DFT results

Compound	Symmetry	Method	Orientationally averaged effective hole mass (harmonic average) [m0]
BiNbO4	P-4m2	vdW-DF-C09	0.659
SnSi2O6	C2	AM05	2.774